Calculated properties

Calculations on the (110) surface of cubic RhInBi intermetallic (F-43m) (slab thickness = 6.8 Å) with LDA (remark: doubtful: it includes the strain energy of another functional's geometry) yield a surface energy of 0.98 J/m².